{"formula": "fcc Al symmetric tilt Σ5 (310)/[001] GB with F solute", "case": "A = 1.01 nm² per solute", "xc": "r2SCAN meta-GGA", "remark": "not checked against measurements", "free-surface segregation energy from its most stable form, off the lattice sites beside an empty Al site, in bulk Al (negative if bound) (solute left where the cleavage finds it) [eV]": -1.88}